Au2 K1 P1 (P4/nmm, No. 129) by r2SCAN+rVV10 → net magnetic moment μ 0.00 Bohr magnetons per atom
cubic perovskite NaMgF$_3$ by r2SCAN+rVV10 (remark: without LO-TO splitting) → highest Γ-point phonon frequency 575 cm⁻¹